formula	symmetry	case	functional	mean atomic volume [Å³/atom]
TiSn2O6	P312, no. 149	-	DFT-PBEsol	11
MgHg2ZnTe4	R3m, no. 160	-	SCAN+rVV10	32
Fe2Pd6Au	Fmmm, no. 69	moments aligned ferromagnetically	DFT-PBEsol	14
Cr2Co3	I4/mmm, no. 139	-	PET-OMat-S (machine-learned potential)	11
Cd4SnO5	I4, no. 79	-	MACE-MPA-0 (machine-learned potential)	14
ScBr3	P63/m	-	DFT-PBEsol	33
Sc2Te2S	R-3m	-	HSE06+D3	26
Ba2Fe2Rh2As3P	C2	at 4.5 GPa	DFT-r2SCAN	19